formula & system & functional & remark & atomic spin population (Voronoi partitioning) [electrons] \\
\hline
Si & Zn in an interstitial position (Znᵢ), charge +1, spin 1/2, about Td symmetry, nucleus: Si with 4 Si at 2.36 to 2.42 Å and 1 Zn at 2.47 Å, 2.47 Å from the atom with the most spin, mean of 4 alike & PBEsol on HSE06 geometries & probably depends on the cell's size & 0.024 \\